{"compound": "LaRh4Se8", "space_group": "R-3m", "method": "DFT-r2SCAN", "real permittivity ε′ at 633 nm": 13, "imaginary part of the dielectric constant at a wavelength of 633 nm": 15}
{"compound": "La4FeGe", "space_group": "P-1", "method": "DFT-r2SCAN", "n(La 5d) per atom summed over filled states": 2.3, "EF-referenced center of mass of the occupied La 5d partial DOS [eV]": -1.38, "n(La 4f) per atom summed over filled states": 0.1, "EF-referenced center of mass of the occupied La 4f partial DOS [eV]": -1.06, "n(Fe 3d) per atom summed over filled states": 6.7, "EF-referenced center of mass of the occupied Fe 3d partial DOS [eV]": -2.21}
{"compound": "CaScIn4O8", "space_group": "R3m", "method": "DFT-r2SCAN", "energy width ΔE of the hyperbolic window [eV]": 0.00, "average imaginary part of the interband relative permittivity (800–2500 nm)": 1.5}
{"compound": "Bi2SnS4", "space_group": "Pnma", "experiment": "Bi2SnS4 (hexagonal): band gap = 0.54 eV", "method": "DFT-r2SCAN", "r2SCAN band gap without spin-orbit coupling [eV]": 0.84}
{"compound": "C6H15CdN9O3", "space_group": "Cc", "method": "r2SCAN+rVV10", "O–H nearest-neighbor distance [angstrom]": 0.98, "N–H nearest-neighbor distance [angstrom]": 1.02, "C–H nearest-neighbor distance [angstrom]": 1.09, "shortest N–N bond length [angstrom]": 1.30, "C–N nearest-neighbor distance [angstrom]": 1.33, "Cd–N nearest-neighbor distance [angstrom]": 2.24}
{"compound": "Mg5PdAu2Sn2", "space_group": "P4/mbm", "method": "DFT-r2SCAN", "unscreened Drude plasma frequency ħω_p [eV]": 5.53, "minimum unscreened ħω_p over polarizations [eV]": 4.99, "lowest plasmon energy [eV]": 10.42, "−ε′/ε″ (633 nm)": 1.5, "solar absorptance of an opaque sample [%]": 19, "visible transmittance T_vis at a film thickness of 10 nm [%]": 24}
{"compound": "LuCu6O8I", "space_group": "Fm-3m", "method": "DFT-r2SCAN", "small-sphere absorption in water over the 400–700 nm range [μm²/μm³]": 19, "small-sphere absorption in water over the 700–1350 nm range [μm²/μm³]": 7.5}
{"compound": "Zr12Co5Bi", "space_group": "Immm", "method": "DFT-r2SCAN", "shortest Co–Co bond length [angstrom]": 2.48, "Zr–Co nearest-neighbor distance [angstrom]": 2.48, "Zr–Bi nearest-neighbor distance [angstrom]": 3.16}
{"compound": "CaTeF6", "space_group": "Fm-3m", "method": "DFT-r2SCAN", "electron effective mass m* [m_0]": 1.50}
{"compound": "AgInBi2", "space_group": "P4/mmm", "method": "r2SCAN+rVV10", "resistivity × MFP, worst axis [×10⁻¹⁶ Ω m²]": 15.8}
{"compound": "Ca2Pd3ZnSi4", "space_group": "P-4m2", "method": "DFT-r2SCAN", "calculated E_gap [eV]": 0.00}
{"compound": "Ga7AlP8", "space_group": "F-43m", "method": "r2SCAN shifted to the HSE06 gap", "refractive index in the long-wavelength limit": 2.95, "ion-clamped dielectric constant": 8.71, "refractive index n (λ = 589 nm)": 3.22, "photon energy at which the direct absorption coefficient reaches 1 μm⁻¹ [eV]": 2.76, "calculated absorption edge offset above Eg [eV]": 0.49, "photon energy at which the direct absorption coefficient reaches 10 μm⁻¹ [eV]": 3.54}
{"compound": "Y2MnPt3Si4", "space_group": "P-4m2", "method": "DFT-r2SCAN", "DOS(EF) [per eV per atom]": 0.26}
{"compound": "Au4GaSn", "space_group": "C2/m", "method": "DFT-r2SCAN", "average volume per atom [Å^3/atom]": 20.0}
{"compound": "CuIn5", "space_group": "I4/mcm", "method": "DFT-r2SCAN", "plasma frequency [eV]": 6.34, "rms Fermi velocity ⟨v_F²⟩^(1/2) [×10⁵ m/s]": 10.1, "resistivity–mean free path product (ρλ) [×10⁻¹⁶ Ω m²]": 13.2, "smallest principal plasma frequency [eV]": 5.65, "highest plasma frequency ωp in any direction [eV]": 7.53, "resistivity–mean free path product along the best axis [×10⁻¹⁶ Ω m²]": 9.64}
{"compound": "Ca3PtGa3Ge2", "space_group": "P-62m", "method": "DFT-r2SCAN", "lightness in the CIE L*a*b* color space": 80, "a* coordinate in CIELAB color space": -5, "CIELAB b*": 2, "C*ab": 5}
{"compound": "Sc8Cu2Zn", "space_group": "C2/m", "method": "DFT-r2SCAN", "shortest Cu–Cu bond length [angstrom]": 2.64, "Sc–Cu nearest-neighbor distance [angstrom]": 2.71, "Sc–Zn nearest-neighbor distance [angstrom]": 2.84}
{"compound": "EuMgNi2Ge2", "space_group": "P-3m1", "method": "DFT-r2SCAN", "ΔHf [eV/atom]": -0.54}
{"compound": "Cs2B12Cl12", "space_group": "R-3", "method": "DFT-r2SCAN", "shear modulus [GPa]": 3.2, "Young's modulus [GPa]": 8.4, "Poisson coefficient": 0.29, "crystallographic density Dx [g/cm^3]": 2.23, "B [GPa]": 6.4, "universal anisotropy index A^U": 0.54}
{"compound": "CoOs(NH3)6(SCN)6", "space_group": "P-1", "method": "r2SCAN+rVV10", "magnetic Curie temperature [K]": 0.87, "magnetic transition temperature from mean-field theory (MFT) [K]": 1.3, "asymptotic Curie temperature [K]": 1.3, "magnon bandwidth [meV]": 1.3, "spin-wave stiffness coefficient [meV Å²]": 6.2, "Aex [pJ/m]": 0.00}
{"compound": "Ta3Mn2Fe", "space_group": "P4/mmm", "method": "DFT-r2SCAN", "Fermi-level DOS projected onto Ta 5d orbitals (per eV per Ta atom)": 0.45, "Fermi-level DOS projected onto Mn 3d orbitals (per eV per Mn atom)": 0.39, "Fermi-level DOS projected onto Fe 3d orbitals (per eV per Fe atom)": 0.82}
{"compound": "FeP4O11", "space_group": "P-1", "method": "r2SCAN+U", "mean Bader charge on iron atoms [e]": 1.61, "mean Bader charge on phosphorus atoms [e]": 3.88, "mean Bader charge on oxygen atoms [e]": -1.56}
{"compound": "SrAgGa", "space_group": "C2/m", "method": "DFT-r2SCAN", "average atomic basin volume of strontium from Bader analysis [Å^3]": 20.1, "average atomic basin volume of silver from Bader analysis [Å^3]": 28.1, "average atomic basin volume of gallium from Bader analysis [Å^3]": 26.0}
{"compound": "Rb3Tm2ScTe6", "space_group": "C2/m", "method": "DFT-HSE06", "remark": "4f levels left out", "calculated smallest direct gap [eV]": 2.50}